1. amorphous Hf39Al21La20Ti20 oxide: r²SCAN+rVV10 (remark: a learned potential made the glass) average Born effective charge of Al 3.00 e, average Born effective charge of Hf 4.89 e, average Born effective charge of La 4.25 e, average Born effective charge of O -2.39 e, average Born effective charge of Ti 4.53 e
2. amorphous Hf30Zr25Ti23Al22 oxide: r²SCAN+rVV10 (remark: a learned potential made the glass) average Born effective charge of Al 3.11 e, average Born effective charge of Hf 5.04 e, average Born effective charge of O -2.39 e, average Born effective charge of Ti 4.61 e, average Born effective charge of Zr 5.17 e
3. amorphous hafnium yttrium zirconium oxynitride (Y/(Hf+Y+Zr) = 0.33, Zr/(Hf+Y+Zr) = 0.17, N/(N+O) = 0.22): r²SCAN+rVV10 (remark: a learned potential made the glass) average Born effective charge of Hf 4.75 e, average Born effective charge of N -3.18 e, average Born effective charge of O -2.60 e, average Born effective charge of Y 3.92 e, average Born effective charge of Zr 4.91 e
4. a-S0.4As0.39Se0.21: r²SCAN+rVV10 (remark: a learned potential made the glass) average Born effective charge of As 1.90 e, average Born effective charge of S -1.31 e, average Born effective charge of Se -1.02 e
5. a-Al₂O₃-HfO₂-SiO₂-La₂O₃ (37.7 mol% HfO₂, 17.4 mol% SiO₂ and 5.8 mol% La₂O₃, balance Al₂O₃): r²SCAN+rVV10 (remark: a learned potential made the glass) average Born effective charge of Al 2.85 e, average Born effective charge of Hf 4.58 e, average Born effective charge of La 4.08 e, average Born effective charge of O -2.04 e, average Born effective charge of Si 3.30 e
6. a-Si0.5Sr0.27Al0.23O1.61: r²SCAN+rVV10 (remark: a learned potential made the glass) average Born effective charge of Al 2.65 e, average Born effective charge of O -1.74 e, average Born effective charge of Si 3.06 e, average Born effective charge of Sr 2.43 e
7. amorphous In52Zn36Sn12 oxide: r²SCAN+rVV10 (remark: a learned potential made the glass) average Born effective charge of In 3.25 e, average Born effective charge of O -2.13 e, average Born effective charge of Sn 3.95 e, average Born effective charge of Zn 2.14 e
8. a-As0.3Te0.26S0.24Se0.2: r²SCAN+rVV10 (remark: a learned potential made the glass) average Born effective charge of As 1.92 e, average Born effective charge of S -1.53 e, average Born effective charge of Se -1.17 e, average Born effective charge of Te 0.15 e
9. amorphous Ti62Ba19Si12Bi7 oxide: r²SCAN+rVV10 (remark: a learned potential made the glass) average Born effective charge of Ba 2.89 e, average Born effective charge of Bi 4.49 e, average Born effective charge of O -2.35 e, average Born effective charge of Si 3.71 e, average Born effective charge of Ti 4.63 e
10. amorphous Si84Al10Mg6 oxide: r²SCAN+rVV10 (remark: a learned potential made the glass) average Born effective charge of Al 2.65 e, average Born effective charge of Mg 1.99 e, average Born effective charge of O -1.62 e, average Born effective charge of Si 3.18 e
11. a-Al0.38K0.25Ca0.21Si0.16O1.23: r²SCAN+rVV10 (remark: a learned potential made the glass) average Born effective charge of Al 2.44 e, average Born effective charge of Ca 2.24 e, average Born effective charge of K 1.17 e, average Born effective charge of O -1.76 e, average Born effective charge of Si 2.92 e
12. amorphous Al56Hf29La15 oxynitride with 13% N: r²SCAN+rVV10 (remark: a learned potential made the glass) average Born effective charge of Al 2.80 e, average Born effective charge of Hf 4.53 e, average Born effective charge of La 4.15 e, average Born effective charge of N -2.64 e, average Born effective charge of O -2.22 e